DFT results

| Crystal | Symmetry | System | Method | Remark | Surface energy [J/m²] |
|---|---|---|---|---|---|
| BaMgGe | P213 | (110) surface, 15.3 Å film | PBEsol | - | 0.62 |
| (1 0 1) intermetallic HfZr₂Ga₂ surface | P4/mbm | 11.5 Å slab | HSE06 | doubtful: it includes the strain energy of another functional's geometry | 2.01 |
| Ca₃Pd₂Ga₃Ge (calcium palladium gallium germanide) | P6̄2m | (101̄0) slab, 18.8 Å slab | HSE12 | doubtful: it includes the strain energy of another functional's geometry | 0.91 |
| (0 1 0) Ge₂SeTe surface | Cm | 8.1 Å slab | PBEsol | - | 0.33 |